DFT results

Boltzmann equation in the hybrid HSE06, with Zn's mass set to 24.3 predicts that monoclinic magnesium zinc telluride (Mg$_2$ZnTe$_3$) [Cc] (temperature: 300, mass of: Zn, mass: 24.3) has a 4ph share of the total scattering rate of heat-carrying phonons at 300 K (HSE06 phonon BTE, mass substitution on one element) of 16.9 %, a MFP above which phonons carry half of the heat at 300 K (HSE06 Boltzmann transport, mass of one element altered) of 228.9 nm, an a-axis phonon thermal conductivity κ$_{ph}$ at T = 300 K from HSE06 Boltzmann transport with one element's mass artificially changed of 13.65 W m-1 K-1, a HSE06 phonon thermal conductivity in the b direction at 300 K from Boltzmann transport theory with one element's mass artificially altered of 11.78 W m-1 K-1 and a c-axis lattice thermal conductivity κ$_l$ at T = 300 K from Boltzmann transport with the HSE06 hybrid functional and a modified mass for one element of 13.53 W m-1 K-1.